First-principles data

Within rev-vdW-DF2, P on the S site in trigonal PtTiS₂Se₂ (space group P3̄m1) (1-in-8 replacement) is found to have a near-Fermi-level density of states (DOS, window half-width ≈ 0.4 eV) of 0.305 states/eV per atom.
Within r2SCAN, triclinic Bi₆Sb₂AsPO₈Cl₂ (space group P1) (remark: doubtful: it includes the strain energy of another functional's geometry) is found to have a ΔE_f of -1.0 eV per atom.
Hf on the Ti site in h-Al₂Ti (1-in-12 replacement) was studied in r²SCAN+SOC, where its near-Fermi-level density of states (DOS, window half-width ≈ 0.4 eV) equals 0.431 states/eV per atom.
Within PET-OMAD-S (machine-learned potential), monoclinic Si₂GeP₄ (space group P2₁/m) is found to have a frequency of the highest optical mode at Γ in the computed cell of 513.2 cm-1.
Within MACE-MPA-0 (machine-learned potential), tetragonal ordered InAs₀.₇₅Sb₀.₂₅ (space group I4̄2m) is found to have a ΔE_f of -0.2 eV per atom.
Ni on the Co site in hexagonal Al₂Co₃Ir₃ (space group P6̄m2) (11.1% Ni substitution) was studied in PBEsol, where its near-Fermi-level density of states (DOS, window half-width ≈ 0.4 eV) equals 1.202 states/eV per atom, its spin polarization P close to the Fermi level equals -34.74 % and its highest spin magnetic moment among all atomic sites equals 1.328 μB.
Within PBE, MAX-phase Ti₂CGe is found to have a length of lattice vector a of 3.091 Å and a cell parameter along the c axis of 13.00 Å. As measured, it has a = 3.07, c = 12.93 Å (MAX phase).
The (101̄0) surface plane of dhcp palladium (9.5 Å thick film) was studied in EAM (force field), where its specific surface energy equals 1.3 J m-2. When Pd (fcc, Fm-3m) is measured, the mean surface energy is 2.1 J/m².
Within HSE06@PBE, an isolated sheet of trigonal ordered In₀.₅Ga₀.₅Se (space group P3̄m1) (layer count 1) (remark: doubtful) is found to have an ionization potential (IP) of 6.5 eV.
Within PBEsol, the (001) surface plane of orthorhombic FeKCl₃ (space group Pnma) (7.1 Å thick film) is found to have a conduction band minimum below the vacuum level of 3.9 eV.
The (112̄0) surface plane of rhombohedral Pb₅S₃SeTe (space group R3m) (8.6 Å thick film) was studied in PBEsol, where its mean nearest-neighbour distance equals 2.785 Å, its slab thickness between the outermost nuclei equals 7.019 Å and its min. internuclear distance equals 2.723 Å.
rhombohedral BiTlSeTe (space group R3m) was studied in LDA, where its length of lattice vector a equals 4.341 Å and its cell parameter along the c axis equals 22.22 Å.
Within revPBE, tetragonal NiAl (space group P4/mmm) (remark: doubtful: the cell and its end members may not have kept one structure) is found to have an enthalpy of mixing ΔH_mix with respect to pure Fm3̄m aluminum and Fm3̄m nickel of -650.1 meV per atom.
Within PBEsol, orthorhombic ZnHg₂Cd₂S₅ (space group Imm2) is found to have a frequency of the lowest Γ-point optical mode (negative values denote imaginary frequencies) of 24.36 cm-1.
Within r2SCAN, the (110) surface plane of NaCl-type strontium monotelluride (11.9 Å thick film) is found to have a specific surface energy of 0.7 J m-2.
Within BLYP, Ru2Ir5Co5 (space group P3m1) is found to have a near-Fermi-level density of states (DOS, window half-width ≈ 0.4 eV) of 1.217 states/eV per atom, a spin polarization P close to the Fermi level of -3.50 % and a highest spin magnetic moment among all atomic sites of 1.498 μB.
Pb substituting for Sn in Mn3Sn (space group P63/mmc) (25% Pb) was studied in PBEsol, where its near-Fermi-level density of states (DOS, window half-width ≈ 0.4 eV) equals 1.105 states/eV per atom, its spin polarization P close to the Fermi level equals 30.07 %, its net spin magnetization integrated over the cell equals 19.82 μB and its highest spin magnetic moment among all atomic sites equals 1.660 μB.
Within PBE, hexagonal TiSiC₂ (space group P6₃mc) is found to have a length of lattice vector a of 3.237 Å, a cell parameter along the c axis of 10.42 Å, a mass density of 3.511 g/cm³, a mean nearest-neighbour distance of 1.925 Å and a min. internuclear distance of 1.886 Å.
The (100) surface plane of orthorhombic scandium orthoniobate (space group Pmn2₁) (8.5 Å thick film) was studied in PBEsol, where its ionization potential (IP) equals 5.8 eV.
monoclinic Ge₂SiN₄ (space group P2₁/m) was studied in PBE, where its ΔE_f equals -0.4 eV per atom.
I on the Se site in orthorhombic ZnMgSSe (space group Pmm2) (1-in-8 replacement) was studied in MACE-MPA-0 (machine-learned potential), where its substitution energy equals 0.8 eV.
The (001) surface plane of rock-salt lead monoselenide (9.3 Å thick film) was studied in r2SCAN, where its conduction band minimum below the vacuum level equals 3.6 eV. In experiments on PbSe (Fm-3m), the electron affinity is 4.2 eV.
The (100) surface plane of tetragonal lanthanum oxide chloride (space group P4/nmm) (10.3 Å thick film) was studied in PBE+D3(BJ), where its ionization potential (IP) equals 5.6 eV.
A (112̄0) slab of Si₃C (around 8 angstroms thick, outermost silicon swapped out for germanium) was studied in PBEsol, where its work function Φ equals 4.5 eV.
Within LDA, the (11-20) surface of CuPt-ordered GaAlAs2 (space group R3m) (6.1 Å film) (remark: doubtful: it includes the strain energy of another functional's geometry) is found to have a specific surface energy of 0.9 J m-2.
The (110) surface plane of alpha-elemental iron (13.8 Å thick film) was studied in PBE, where its work function Φ equals 4.8 eV. Experimentally, it has a work function of 5.05 eV (bcc, single crystal, (110) face).
Within PBEsol, the (001) surface of MnCoSi (space group Pnma) (13.6 Å film) is found to have a specific surface energy of 2.7 J m-2.
The (100) surface plane of θ-aluminium oxide (space group C2/m) (17.4 Å thick film) was studied in revPBE, where its conduction band minimum below the vacuum level equals 2.4 eV. As measured, Al2O3 (amorphous) has an electron affinity of 3 eV.
Within PBEsol, CdHgSTe (space group Cm) is found to have a mass density of 6.642 g/cm³, a mean nearest-neighbour distance of 2.598 Å and an avg. distance from S to its 4 NNs of 2.594 Å.
Within PBE, the (001) surface plane of monoclinic yttrium orthoniobate (space group P2/c) (8.0 Å thick film) is found to have a mean nearest-neighbour distance of 1.938 Å, a slab thickness between the outermost nuclei of 7.294 Å and a min. internuclear distance of 1.827 Å.
monoclinic ZrHfS₃Te (space group Cm) was studied in PBE+D3(BJ), where its length of lattice vector a equals 13.81 Å, its unit-cell parameter b equals 3.677 Å, its cell parameter along the c axis equals 6.363 Å, its mass density equals 5.705 g/cm³, its mean nearest-neighbour distance equals 2.587 Å and its conventional unit-cell parameter β equals 117.2 °.
Within PBEsol, S substituting for F (site 4 of 4) in GaAl2F9 (space group Cmmm) (1 in 18) is found to have a substitution energy of 6.9 eV.